Relaxed structures from a DFT study of these cases:
- a Si dangling bond (backed by three C) with added CH3 near the interface of SiO2 on the polar faces of 4H-SiC
- a Si dangling bond (backed by three C) near the interface of SiO2 on the polar faces of 4H-SiC

They can include metastable forms and reference structures, such as a clean host or a free molecule. Learned potentials proposed many of the starting structures, and made any amorphous part.

A periodic cell (C92H10O63Si120), relaxed in r2SCAN:
285
Lattice="11.0972 0 0 -0.4268 11.089 0 -0.8096 0.6209 25.9901" pbc="T T T"
C 4.057 4.629 0.501
C 4.928 1.628 0.634
C 3.166 7.618 0.622
C 7.955 1.036 0.725
C 1.88 2.375 0.746
C 0.965 5.295 0.717
C 6.153 6.858 0.693
C 8.273 9.02 0.695
C 2.312 10.554 0.744
C 10.845 0.105 0.752
C 10.008 3.045 0.774
C 7.026 3.884 0.768
C 9.177 6.06 0.802
C 0.177 8.283 0.792
C 5.297 9.809 0.771
Si 3.62 2.891 1.222
Si 2.747 5.846 1.161
Si 6.589 2.169 1.338
Si 5.733 5.124 1.287
Si 7.848 7.315 1.344
Si 4.871 8.079 1.324
Si 1.889 8.812 1.331
Si 7.027 10.315 1.258
Si 4.027 11.036 1.349
Si 1.453 0.654 1.367
Si 0.599 3.572 1.371
Si 8.731 4.311 1.379
Si -0.232 6.579 1.424
Si 9.978 9.493 1.368
Si 9.627 1.358 1.483
C 2.739 5.835 3.116
C 1.458 0.661 3.248
C 6.583 2.143 3.225
C 3.609 2.89 3.151
C 5.718 5.104 3.187
C 7.865 7.311 3.225
C 4.867 8.065 3.208
C 1.893 8.798 3.221
C 9.99 9.514 3.249
C 7.023 10.304 3.18
C 4.023 11.029 3.229
C 9.592 1.38 3.318
C 0.608 3.601 3.251
C 8.725 4.349 3.252
C -0.233 6.564 3.278
Si 6.159 0.421 3.85
Si 3.173 1.171 3.846
Si 5.297 3.378 3.832
Si 2.329 4.118 3.811
Si 7.427 5.586 3.845
Si 4.436 6.333 3.814
Si 1.485 7.065 3.842
Si 6.58 8.564 3.826
Si 0.199 1.888 3.91
Si 8.287 2.624 3.879
Si 10.434 4.836 3.882
Si 9.571 7.797 3.879
Si 3.594 9.3 3.854
Si 0.608 10.019 3.871
Si 8.714 10.743 3.887
C 6.153 0.408 5.743
C 5.296 3.371 5.733
C 2.327 4.117 5.725
C 7.426 5.587 5.737
C 4.437 6.335 5.719
C 1.477 7.066 5.739
C 6.573 8.557 5.726
C 3.59 9.297 5.749
C 3.168 1.165 5.751
C 0.186 1.889 5.786
C 8.281 2.623 5.76
C 10.428 4.842 5.761
C 9.569 7.799 5.762
C 0.606 10.023 5.766
C 8.708 10.747 5.769
Si 1.466 0.661 6.398
Si 9.564 1.387 6.379
Si 6.569 2.129 6.368
Si 3.596 2.885 6.38
Si 0.624 3.621 6.376
Si 8.712 4.352 6.364
Si 5.711 5.101 6.351
Si 2.745 5.836 6.375
Si -0.232 6.571 6.366
Si 7.848 7.319 6.353
Si 4.865 8.059 6.361
Si 1.89 8.791 6.384
Si 9.995 9.524 6.392
Si 6.998 10.27 6.386
Si 4.019 11.018 6.382
C 8.711 4.349 8.242
C 5.703 5.102 8.234
C -0.233 6.576 8.244
C 7.84 7.325 8.228
C 1.46 0.663 8.29
C 9.559 1.385 8.252
C 6.561 2.118 8.251
C 3.592 2.879 8.281
C 0.625 3.622 8.256
C 2.736 5.835 8.275
C 4.861 8.057 8.256
C 1.885 8.791 8.276
C 9.992 9.529 8.277
C 6.993 10.273 8.277
C 4.013 11.013 8.281
Si 10.02 3.1 8.849
Si 6.971 3.85 8.829
Si 9.139 6.107 8.821
Si 7.856 0.911 8.907
Si 4.862 1.644 8.934
Si 1.889 2.395 8.925
Si 4.008 4.603 8.916
Si 1.031 5.34 8.913
Si 6.137 6.823 8.873
Si 3.163 7.558 8.915
Si 0.176 8.295 8.903
Si 8.275 9.04 8.895
Si 5.286 9.776 8.914
Si 2.31 10.514 8.918
Si -0.684 11.259 8.907
C 10.031 3.09 10.713
C 6.958 3.839 10.678
C 9.13 6.113 10.668
C 7.859 0.914 10.815
C 1.883 2.403 10.834
C 4.004 4.606 10.827
C 1.023 5.338 10.827
C 6.128 6.819 10.763
C 3.159 7.56 10.823
C 0.167 8.29 10.796
C 8.269 9.038 10.79
C 5.283 9.773 10.819
C 2.302 10.514 10.812
C -0.691 11.267 10.801
C 4.856 1.641 10.864
Si 8.705 4.347 11.098
Si 1.449 0.669 11.416
Si 6.585 2.152 11.44
Si 5.741 5.083 11.378
Si -0.292 6.555 11.401
Si 7.836 7.291 11.366
Si 1.869 8.788 11.439
Si 9.986 9.536 11.401
Si 6.994 10.273 11.431
Si 9.565 1.42 11.454
Si 3.578 2.894 11.501
Si 0.582 3.618 11.469
Si 2.729 5.843 11.477
Si 4.869 8.047 11.454
Si 4 10.988 11.482
C 8.71 4.329 12.822
C 1.452 0.673 13.275
C 5.784 5.064 13.252
C -0.339 6.535 13.296
C 7.823 7.263 13.251
C 1.848 8.785 13.324
C 9.981 9.552 13.279
C 6.99 10.274 13.315
C 9.563 1.449 13.439
C 6.604 2.158 13.364
C 0.546 3.627 13.437
C 2.74 5.864 13.4
C 4.877 8.034 13.39
C 4.001 10.966 13.41
C 3.566 2.911 13.465
Si 7.597 5.43 13.785
Si 9.498 7.808 13.812
Si 8.329 2.873 13.882
Si 5.34 3.391 13.942
Si 10.16 4.793 13.853
Si 4.53 6.277 13.933
Si 6.596 8.528 13.948
Si 0.59 10.043 13.896
Si 8.692 10.777 13.93
Si 6.15 0.421 13.971
Si 3.147 1.137 13.964
Si 0.206 1.871 14.012
Si 1.357 7.076 13.97
Si 3.538 9.196 14.045
Si 2.239 4.189 14.07
C 8.682 4.409 15.145
O 9.243 7.915 15.426
O 0.648 10.222 15.544
O 6.068 0.442 15.595
O 2.96 1.02 15.598
O 5.59 3.573 15.565
O 4.823 6.097 15.554
H -0.112 7.828 15.606
O 6.82 8.632 15.597
O 8.659 10.535 15.566
O 0.432 1.66 15.676
O 2.065 4.463 15.7
C 0.796 7.268 15.721
O 3.387 8.892 15.668
Si 8.323 9.043 16.131
Si 1.539 0.543 16.234
H 8.655 4.452 16.231
H 0.469 6.346 16.202
H 1.291 7.891 16.43
Si 5.254 4.843 16.507
H 10.423 1.73 17.105
Si 2.541 5.062 17.144
Si 6.276 0.77 17.151
Si 3.249 8.211 17.155
O 7.483 1.833 17.295
O 2.802 6.65 17.268
O 3.981 4.377 17.395
O 6.33 5.26 17.635
O 8.732 8.96 17.671
O 4.934 1.436 17.788
O 4.721 8.258 17.771
O 1.281 11.466 17.828
O 6.223 10.457 17.898
O 10.038 1.507 17.966
O 2.223 9.065 18.097
Si 8.637 2.162 18.381
O 1.592 4.556 18.353
O 8.784 3.782 18.508
O 9.014 6.482 18.67
Si 5.706 9.126 18.677
Si 8.458 7.986 18.931
Si 1.571 10.296 18.94
O 6.859 8.089 19.126
Si 4.617 2.218 19.179
Si 5.937 5.038 19.235
O 3.051 2.584 19.341
O 5.56 3.483 19.437
Si 8.757 5.086 19.469
Si 1.937 3.688 19.692
H 4.874 5.933 19.681
O 0.157 9.991 19.651
O 8.167 1.471 19.771
O 4.942 9.597 20
O 7.281 5.256 20.113
O 0.569 2.991 20.21
O 9.16 8.57 20.246
O 2.578 10.673 20.171
O 5.034 1.184 20.342
O 9.845 4.872 20.637
Si 4.119 10.782 20.696
Si -0.936 9.699 20.805
O 2.467 4.652 20.912
Si 8.696 1.164 21.263
Si -0.486 3.6 21.296
O 9.292 10.989 21.261
O 9.549 2.472 21.718
O 1.056 6.703 21.755
O -0.198 9.047 22.092
O 7.39 0.915 22.214
Si 1.662 5.257 22.189
O 4.551 10.661 22.251
O 0.425 4.22 22.506
Si 0.199 7.641 22.76
Si 5.653 11.534 23.077
O 9.962 6.803 23.194
O 2.531 5.534 23.525
O 5.241 1.592 23.818
O 8.83 4.46 24.088
O 1.136 7.904 24.059
O 4.093 3.7 24.214
O 2.635 1.569 24.349
O 9.758 2.028 24.308
O 5.086 5.985 24.311
O 3.932 8.174 24.264
O 6.67 8.253 24.269
O 2.38 10.104 24.324
O 8.717 10.364 24.325
O 6.176 10.673 24.327
O 0 11.246 24.32
Si 9.584 5.879 24.46
Si 3.68 5.178 24.611
Si 4.081 2.203 24.737
Si 5.32 7.511 24.815
Si 2.438 8.552 24.764
Si 7.321 9.668 24.835
Si 1.5 11.313 24.892
Si 9.631 11.623 24.878
Si 8.793 3.121 25.036
O 7.44 2.142 25.318
O -0.102 5.66 25.277
O 8.539 6.763 25.343
H 0.988 3.007 25.641
H 6.247 4.493 25.664
H -0.654 8.857 25.687
H 4.453 10.438 25.669

A periodic cell (C92H10O63Si120, charge +1, net moment 1 μB), relaxed in r2SCAN:
285
Lattice="11.0972 0 0 -0.4268 11.089 0 -0.8096 0.6209 25.9901" pbc="T T T"
C 4.056 4.63 0.497
C 4.927 1.628 0.63
C 3.166 7.619 0.617
C 10.845 0.105 0.748
C 7.955 1.037 0.718
C 1.879 2.377 0.742
C 0.962 5.293 0.707
C 6.154 6.858 0.689
C 8.274 9.021 0.692
C 2.312 10.555 0.74
C 10.006 3.044 0.769
C 7.024 3.883 0.764
C 9.179 6.058 0.792
C 0.178 8.283 0.788
C 5.296 9.809 0.767
Si 3.619 2.893 1.217
Si 2.747 5.851 1.156
Si 6.585 2.169 1.333
Si 5.73 5.126 1.282
Si 7.845 7.32 1.34
Si 4.87 8.081 1.319
Si 1.89 8.815 1.327
Si 7.025 10.317 1.251
Si 4.025 11.038 1.344
Si 1.452 0.655 1.362
Si 0.595 3.571 1.368
Si 8.728 4.309 1.374
Si -0.232 6.585 1.422
Si 9.976 9.496 1.364
Si 9.626 1.359 1.479
C 3.608 2.89 3.149
C 2.738 5.835 3.113
C 1.458 0.661 3.245
C 6.584 2.142 3.221
C 0.608 3.601 3.248
C 8.725 4.349 3.248
C 5.717 5.104 3.183
C 7.867 7.31 3.222
C 4.867 8.065 3.204
C 1.894 8.799 3.218
C 9.991 9.514 3.246
C 7.024 10.304 3.176
C 4.024 11.029 3.226
C 9.592 1.38 3.316
C -0.232 6.564 3.274
Si 6.157 0.421 3.847
Si 3.172 1.172 3.844
Si 5.296 3.379 3.829
Si 2.328 4.119 3.809
Si 7.425 5.587 3.843
Si 4.435 6.335 3.811
Si 1.486 7.068 3.84
Si 6.578 8.566 3.823
Si 0.199 1.888 3.908
Si 8.286 2.625 3.876
Si 10.433 4.837 3.879
Si 9.57 7.8 3.878
Si 3.594 9.301 3.852
Si 0.608 10.021 3.869
Si 8.713 10.745 3.885
C 6.154 0.407 5.741
C 3.169 1.164 5.749
C 5.297 3.37 5.73
C 2.328 4.117 5.724
C 7.426 5.586 5.734
C 4.437 6.334 5.716
C 1.478 7.066 5.737
C 6.574 8.557 5.723
C 3.591 9.296 5.747
C 0.187 1.889 5.785
C 8.282 2.622 5.758
C 10.428 4.841 5.759
C 9.57 7.799 5.76
C 0.607 10.022 5.765
C 8.709 10.746 5.768
Si 5.713 5.099 6.35
Si 1.467 0.66 6.398
Si 9.565 1.387 6.378
Si 6.57 2.127 6.367
Si 3.597 2.883 6.379
Si 0.625 3.62 6.375
Si 8.713 4.351 6.363
Si 2.746 5.835 6.375
Si -0.231 6.57 6.366
Si 7.849 7.318 6.352
Si 4.867 8.058 6.36
Si 1.892 8.79 6.383
Si 9.997 9.523 6.392
Si 7 10.268 6.385
Si 4.021 11.017 6.382
C 6.561 2.118 8.25
C 8.711 4.349 8.24
C 5.702 5.102 8.232
C -0.232 6.576 8.243
C 7.84 7.326 8.226
C 1.46 0.663 8.29
C 9.559 1.385 8.252
C 3.592 2.879 8.28
C 0.625 3.622 8.256
C 2.736 5.836 8.273
C 4.861 8.057 8.254
C 1.886 8.791 8.275
C 9.992 9.529 8.276
C 6.993 10.272 8.276
C 4.013 11.013 8.28
Si 6.972 3.848 8.829
Si 9.141 6.106 8.821
Si 7.857 0.909 8.91
Si 4.863 1.642 8.937
Si 1.891 2.393 8.928
Si 10.022 3.099 8.852
Si 4.009 4.601 8.918
Si 1.033 5.339 8.916
Si 6.139 6.822 8.875
Si 3.165 7.557 8.917
Si 0.179 8.294 8.905
Si 8.277 9.038 8.898
Si 5.288 9.775 8.916
Si 2.312 10.513 8.921
Si -0.682 11.258 8.91
C 10.032 3.088 10.715
C 6.958 3.839 10.678
C 9.13 6.114 10.667
C 7.859 0.914 10.816
C 1.884 2.404 10.834
C 4.003 4.606 10.827
C 1.024 5.339 10.828
C 6.128 6.819 10.762
C 3.16 7.56 10.823
C 0.167 8.29 10.796
C 8.269 9.038 10.79
C 5.283 9.773 10.819
C 2.303 10.514 10.812
C -0.691 11.268 10.802
C 4.856 1.641 10.864
Si 8.701 4.351 11.101
Si 1.447 0.671 11.421
Si 6.584 2.153 11.446
Si 5.739 5.085 11.382
Si -0.293 6.557 11.407
Si 7.834 7.293 11.371
Si 1.867 8.79 11.444
Si 9.984 9.538 11.407
Si 6.992 10.275 11.436
Si 9.563 1.421 11.463
Si 3.577 2.896 11.508
Si 0.581 3.62 11.477
Si 2.728 5.845 11.483
Si 4.867 8.049 11.46
Si 3.999 10.989 11.489
C 8.714 4.325 12.823
C 1.454 0.673 13.276
C 5.786 5.063 13.252
C -0.339 6.534 13.298
C 7.825 7.26 13.251
C 1.849 8.785 13.325
C 9.982 9.551 13.281
C 6.991 10.273 13.316
C 9.565 1.447 13.441
C 6.605 2.157 13.366
C 0.547 3.626 13.438
C 2.742 5.864 13.402
C 4.878 8.033 13.391
C 4.001 10.965 13.411
C 3.567 2.911 13.466
Si 7.598 5.429 13.791
Si 9.497 7.808 13.819
Si 8.328 2.873 13.89
Si 5.341 3.392 13.95
Si 10.16 4.794 13.86
Si 4.531 6.277 13.939
Si 0.59 10.043 13.902
Si 8.691 10.776 13.938
Si 6.149 0.421 13.979
Si 3.147 1.138 13.97
Si 0.207 1.871 14.019
Si 1.357 7.078 13.978
Si 6.596 8.529 13.954
Si 2.238 4.19 14.079
Si 3.538 9.196 14.052
C 8.68 4.411 15.148
O 9.239 7.913 15.429
O 0.649 10.225 15.546
O 6.066 0.441 15.598
O 2.961 1.02 15.6
O 5.595 3.576 15.567
O 4.828 6.096 15.555
H -0.109 7.847 15.606
O 6.819 8.632 15.599
O 8.658 10.533 15.57
O 0.435 1.662 15.678
O 2.058 4.466 15.702
C 0.79 7.271 15.725
O 3.386 8.889 15.669
Si 8.321 9.042 16.141
Si 1.54 0.544 16.243
H 8.653 4.454 16.233
H 0.446 6.351 16.197
H 1.287 7.881 16.442
Si 5.254 4.843 16.515
H 10.43 1.741 17.122
Si 6.279 0.767 17.157
Si 2.538 5.061 17.15
Si 3.25 8.21 17.162
O 7.488 1.83 17.29
O 2.8 6.65 17.264
O 3.978 4.374 17.391
O 6.329 5.262 17.64
O 8.734 8.959 17.677
O 4.938 1.431 17.794
O 4.723 8.256 17.771
O 1.283 11.467 17.832
O 6.229 10.451 17.895
O 10.039 1.504 17.975
O 2.222 9.066 18.097
Si 8.637 2.162 18.383
O 1.59 4.554 18.356
O 8.784 3.782 18.502
O 9.016 6.481 18.668
Si 5.708 9.123 18.68
Si 8.46 7.983 18.937
Si 1.57 10.294 18.945
O 6.86 8.085 19.128
Si 4.619 2.216 19.185
Si 5.94 5.037 19.243
O 3.052 2.583 19.34
O 5.562 3.482 19.437
Si 8.76 5.084 19.468
O 0.154 9.99 19.649
Si 1.937 3.684 19.694
H 4.875 5.931 19.689
O 8.16 1.474 19.772
O 4.943 9.598 19.999
O 7.286 5.254 20.116
O 0.571 2.984 20.215
O 2.577 10.669 20.175
O 9.16 8.567 20.252
O 5.032 1.184 20.35
O 9.85 4.87 20.634
Si 4.118 10.78 20.697
Si -0.938 9.701 20.804
O 2.467 4.65 20.913
Si 8.694 1.165 21.262
Si -0.486 3.598 21.295
O 9.29 10.99 21.26
O 9.546 2.473 21.721
O 1.057 6.705 21.753
O -0.197 9.053 22.093
O 7.391 0.914 22.217
Si 1.659 5.257 22.186
O 4.55 10.656 22.254
O 0.421 4.223 22.509
Si 0.2 7.646 22.752
Si 5.652 11.531 23.073
O 9.961 6.808 23.189
O 2.526 5.535 23.525
O 5.243 1.587 23.821
O 8.825 4.462 24.088
O 1.133 7.905 24.058
O 4.096 3.701 24.212
O 2.631 1.573 24.347
O 9.757 2.028 24.307
O 5.087 5.983 24.31
O 3.934 8.174 24.261
O 6.676 8.248 24.269
O 2.385 10.107 24.322
O 8.719 10.361 24.323
O 6.175 10.67 24.328
O 0 11.244 24.317
Si 9.583 5.88 24.447
Si 3.68 5.178 24.601
Si 4.08 2.202 24.729
Si 5.321 7.51 24.807
Si 2.438 8.553 24.754
Si 7.322 9.667 24.827
Si 1.5 11.315 24.883
Si 9.632 11.621 24.869
Si 8.792 3.121 25.028
O 7.438 2.141 25.316
O -0.106 5.668 25.276
O 8.546 6.766 25.343
H 0.987 3.009 25.636
H 6.245 4.491 25.659
H -0.652 8.857 25.682
H 4.453 10.438 25.664

A periodic cell (C92H10O63Si120), relaxed in r2SCAN:
285
Lattice="11.0972 0 0 -0.4268 11.089 0 -0.8096 0.6209 25.9901" pbc="T T T"
C 4.058 4.634 0.504
C 4.929 1.632 0.635
C 3.167 7.622 0.623
C 7.956 1.04 0.727
C 1.881 2.38 0.747
C 0.966 5.299 0.718
C 6.154 6.862 0.694
C 8.274 9.025 0.696
C 2.313 10.558 0.746
C 10.846 0.109 0.753
C 10.009 3.05 0.775
C 7.027 3.888 0.77
C 9.178 6.064 0.804
C 0.178 8.287 0.793
C 5.298 9.813 0.772
Si 3.621 2.895 1.224
Si 2.748 5.85 1.163
Si 6.59 2.173 1.339
Si 5.734 5.128 1.289
Si 7.849 7.319 1.345
Si 4.872 8.083 1.326
Si 1.89 8.816 1.333
Si 7.028 10.319 1.259
Si 1.454 0.659 1.368
Si 0.6 3.576 1.373
Si 8.732 4.315 1.38
Si -0.231 6.583 1.425
Si 9.979 9.497 1.369
Si 4.028 11.041 1.35
Si 9.628 1.362 1.484
C 2.74 5.839 3.118
C 1.459 0.665 3.249
C 6.584 2.147 3.226
C 3.61 2.894 3.153
C 5.719 5.108 3.188
C 7.866 7.315 3.226
C 4.868 8.069 3.209
C 1.895 8.802 3.222
C 9.991 9.518 3.25
C 7.024 10.308 3.181
C 4.025 11.033 3.23
C 9.593 1.384 3.319
C 0.609 3.605 3.252
C 8.726 4.353 3.253
C -0.232 6.568 3.279
Si 3.174 1.175 3.848
Si 5.299 3.382 3.834
Si 2.33 4.122 3.813
Si 7.428 5.59 3.846
Si 4.437 6.338 3.815
Si 1.486 7.069 3.843
Si 6.581 8.568 3.827
Si 6.16 0.425 3.851
Si 0.201 1.892 3.911
Si 8.288 2.628 3.88
Si 10.435 4.84 3.882
Si 9.572 7.801 3.88
Si 3.595 9.304 3.856
Si 0.609 10.023 3.872
Si 8.715 10.747 3.888
C 6.154 0.412 5.744
C 5.298 3.375 5.735
C 2.329 4.121 5.727
C 7.427 5.59 5.737
C 4.438 6.339 5.72
C 1.479 7.07 5.74
C 6.574 8.561 5.726
C 3.17 1.169 5.752
C 0.188 1.893 5.787
C 8.283 2.626 5.761
C 10.429 4.845 5.762
C 9.57 7.803 5.762
C 3.592 9.3 5.751
C 0.607 10.026 5.767
C 8.709 10.751 5.77
Si 1.468 0.664 6.399
Si 9.565 1.391 6.379
Si 6.57 2.132 6.37
Si 3.598 2.888 6.381
Si 0.626 3.624 6.376
Si 8.713 4.355 6.364
Si 5.713 5.105 6.353
Si 2.747 5.84 6.376
Si -0.231 6.574 6.366
Si 7.848 7.324 6.353
Si 4.867 8.063 6.363
Si 1.892 8.795 6.384
Si 9.995 9.528 6.392
Si 6.999 10.273 6.387
Si 4.021 11.021 6.385
C 8.712 4.352 8.241
C 5.705 5.106 8.236
C -0.232 6.579 8.243
C 7.84 7.33 8.227
C 1.462 0.667 8.292
C 9.561 1.389 8.252
C 6.562 2.121 8.252
C 3.595 2.882 8.283
C 0.627 3.625 8.255
C 2.739 5.839 8.276
C 4.863 8.061 8.258
C 1.887 8.794 8.276
C 9.992 9.533 8.276
C 6.994 10.276 8.279
C 4.014 11.016 8.284
Si 10.023 3.104 8.849
Si 6.972 3.853 8.829
Si 9.139 6.111 8.817
Si 7.857 0.913 8.908
Si 4.863 1.646 8.937
Si 1.891 2.398 8.926
Si 4.01 4.606 8.917
Si 1.033 5.343 8.911
Si 6.139 6.827 8.877
Si 3.165 7.562 8.917
Si 0.178 8.3 8.899
Si 8.277 9.043 8.896
Si 5.288 9.779 8.918
Si 2.312 10.517 8.921
Si -0.682 11.264 8.906
C 10.033 3.094 10.713
C 6.959 3.841 10.678
C 9.128 6.116 10.662
C 7.862 0.917 10.816
C 1.886 2.407 10.836
C 4.006 4.608 10.829
C 1.025 5.343 10.823
C 6.131 6.823 10.768
C 3.162 7.563 10.826
C 0.168 8.295 10.789
C 8.271 9.042 10.79
C 5.285 9.776 10.824
C 2.304 10.515 10.816
C -0.688 11.273 10.8
C 4.857 1.642 10.868
Si 8.706 4.351 11.095
Si 1.451 0.673 11.417
Si 6.588 2.153 11.441
Si 5.744 5.086 11.379
Si -0.294 6.562 11.387
Si 7.841 7.295 11.371
Si 1.866 8.787 11.44
Si 9.988 9.542 11.397
Si 6.996 10.276 11.434
Si 9.569 1.425 11.453
Si 3.58 2.897 11.505
Si 0.585 3.623 11.469
Si 2.731 5.845 11.476
Si 4.871 8.049 11.461
Si 4.001 10.988 11.489
C 8.71 4.332 12.819
C 1.457 0.678 13.276
C 5.788 5.067 13.254
C -0.345 6.54 13.267
C 7.834 7.268 13.258
C 1.839 8.776 13.327
C 9.985 9.561 13.271
C 6.993 10.276 13.32
C 9.568 1.455 13.437
C 6.608 2.158 13.364
C 0.55 3.634 13.441
C 2.742 5.865 13.397
C 4.881 8.035 13.403
C 4.001 10.962 13.42
C 3.57 2.914 13.472
Si 10.162 4.801 13.843
Si 7.602 5.436 13.785
Si 9.515 7.817 13.814
Si 8.332 2.878 13.881
Si 5.348 3.392 13.941
Si 4.532 6.275 13.937
Si 0.59 10.047 13.892
Si 8.697 10.783 13.928
Si 6.152 0.421 13.977
Si 3.151 1.139 13.968
Si 0.21 1.877 14.013
Si 1.341 7.058 13.967
Si 6.607 8.53 13.956
Si 3.526 9.185 14.048
Si 2.244 4.195 14.079
C 8.688 4.417 15.141
O 9.308 7.941 15.428
O 0.645 10.23 15.541
O 6.077 0.445 15.603
O 2.964 1.021 15.603
O 5.613 3.567 15.562
O 4.822 6.083 15.559
O 6.856 8.627 15.604
O 8.673 10.546 15.565
O 0.437 1.669 15.679
O 2.078 4.496 15.71
C 0.727 7.128 15.716
O 3.318 8.843 15.661
H 0.212 8.072 15.818
H -0.026 6.354 15.866
Si 8.363 9.047 16.128
Si 1.54 0.546 16.236
H 8.667 4.46 16.227
Si 5.267 4.83 16.507
H 1.355 7.087 16.567
H 10.432 1.739 17.108
Si 6.296 0.794 17.154
Si 2.572 5.052 17.163
Si 3.243 8.223 17.173
O 7.497 1.866 17.288
O 2.893 6.637 17.35
O 4 4.34 17.391
O 6.336 5.259 17.636
O 8.765 8.973 17.671
O 4.952 1.451 17.795
O 4.72 8.355 17.752
O 1.286 11.463 17.828
O 6.268 10.497 17.916
O 10.048 1.517 17.969
O 2.172 9.038 18.091
Si 8.65 2.179 18.382
O 1.61 4.558 18.363
O 8.803 3.797 18.511
O 9.032 6.495 18.672
Si 5.734 9.164 18.675
Si 8.472 7.998 18.925
Si 1.565 10.289 18.939
O 6.869 8.094 19.093
Si 4.625 2.228 19.187
Si 5.947 5.046 19.239
O 3.057 2.586 19.354
O 5.564 3.494 19.456
Si 8.771 5.1 19.472
Si 1.944 3.691 19.705
H 4.884 5.947 19.676
O 0.155 10.009 19.666
O 8.172 1.489 19.77
O 4.988 9.614 20.016
O 7.293 5.27 20.112
O 0.573 2.998 20.219
O 9.152 8.585 20.25
O 2.599 10.652 20.152
O 5.036 1.19 20.349
O 9.854 4.885 20.644
Si 4.131 10.785 20.697
Si -0.942 9.711 20.814
O 2.472 4.657 20.923
Si 8.693 1.178 21.265
Si -0.484 3.61 21.303
O 9.287 11.001 21.268
O 9.547 2.485 21.722
O 1.057 6.71 21.759
O -0.204 9.053 22.098
O 7.386 0.927 22.212
Si 1.663 5.266 22.197
O 4.545 10.67 22.257
O 0.428 4.228 22.515
Si 0.197 7.647 22.763
Si 5.652 11.542 23.079
O 9.962 6.807 23.196
O 2.531 5.545 23.532
O 5.243 1.6 23.822
O 8.83 4.463 24.089
O 1.134 7.91 24.062
O 4.087 3.706 24.214
O 2.635 1.572 24.35
O 9.759 2.032 24.309
O 5.087 5.988 24.313
O 3.932 8.176 24.265
O 6.669 8.258 24.27
O 2.382 10.108 24.325
O 8.718 10.368 24.326
O 6.179 10.679 24.326
O 0.001 11.249 24.321
Si 9.585 5.883 24.462
Si 3.681 5.183 24.615
Si 4.08 2.208 24.739
Si 5.32 7.515 24.817
Si 2.438 8.556 24.766
Si 7.322 9.672 24.835
Si 1.501 11.317 24.893
Si 9.633 11.627 24.879
Si 8.795 3.125 25.037
O 7.442 2.146 25.319
O -0.102 5.665 25.278
O 8.539 6.766 25.344
H 0.989 3.012 25.642
H 6.248 4.497 25.665
H -0.653 8.861 25.688
H 4.454 10.442 25.67
